According to DFT-r2SCAN, TaW2N5 in Pca21 has a formation enthalpy of -0.70 eV/atom.
At the DFT-r2SCAN level, Ca5CAs2 in R-3m shows a density of 3.14 g/cm3, a decomposition energy (negative if stable) of 249 meV/atom and a cohesive energy per atom of 3.65 eV/atom.
At the DFT-r2SCAN level, HfTiSiO6 in P21212 shows a volume of 10.1 Å3/atom.
According to r2SCAN+rVV10, the (310) facet of SrI2 in Pbca has a surface energy σ of 0.32 J m-2.